{"compound": "gas-phase electron-impact dissociative ionization MoCl3I + e⁻ → Cl⁺ + MoCl2I + 2e⁻", "method": "B2GP-PLYP-D3(BJ)//ωB97X-D3(BJ)", "remark": "not checked against measurements", "thermochemical threshold energy at 0 K [eV]": 16.47}